Simulation summary

When monolayer MoS2 with 2.9 S per nm² replaced by F (in-plane supercell area: 1.40 nm2) is calculated with r²SCAN+rVV10 (remark: from a provisional projection), the ICOHP_avg,before of retained Mo–S back bonds for surface Mo that ends up bonded to 1 added F is -3.46 eV and the mean ICOHP per intact Mo–S back bond in the modified surface, surface Mo carrying 1 added F is -3.51 eV.